Simulation summary

Within fully quasi-harmonic phonons in HSE06 (with r²SCAN's k-mesh correction), cubic Laves phase SrPd2 is found to have a mean linear thermal expansion at 300 K in the full quasi-harmonic approximation by HSE06 of 16.9 10⁻⁶/K. alpha-Sr2Cu(BO3)2 was studied in r²SCAN+U, where its density equals 4.36 g/cm³ and its energy above competing phases equals -10 meV/atom. Within the static χ⁽²⁾, static, by perturbation theory, Cs2AgNdBr6 [Fm-3m] is found to have a largest static d for like polarisations of 0.00 pm/V and a powder-averaged static d of 0.00 pm/V. Within r²SCAN+rVV10, NdMg3 [Fm-3m] (remark: 4f moments left out) is found to have a net magnetic moment of 0.0 μB per atom. K3DyAs2S8 [C2/c] was studied in the Bethe-Salpeter equation for an X-ray absorption spectrum (on r²SCAN's bands) (remark: at one of S's 4 sites), where its cross-section at the first peak of the S K edge by the Bethe-Salpeter equation equals 0.25 Mb. Within AMSET without the carriers' screening of phonons (r²SCAN's bands fitted to HSE06's, with spin-orbit coupling), barium zinc tungstate (Ba2ZnWO6) [Fm-3m] is found to have a mobility of electrons at 600 K by AMSET of 2 cm²/(V s), a peak power factor with electrons at 600 K by AMSET of 3.3 μW/(cm K²), a Seebeck coefficient with 10¹⁹ electrons per cm³ at 600 K by AMSET of -500 μV/K, a peak figure of merit with electrons at 600 K for an assumed lattice of 0.18, a mobility of electrons at 600 K by AMSET along the second-best axis of 2 cm²/(V s) and a rate at which polar phonons scatter electrons in the pure crystal at 600 K of 568.6 per ps. Within DFT-HSE06, ZrOTe [P4/nmm] is found to have an electronic permittivity of 8.73, a lowest optical vibration at Γ of 70 cm⁻¹ and a highest vibration at Γ, with the longitudinal shift of 620 cm⁻¹. Within DFT-r2SCAN, Ti2NCl2 MXene is found to have a phonon-limited resistivity at 300 K along the best direction in r2SCAN of 22.22 μΩ cm.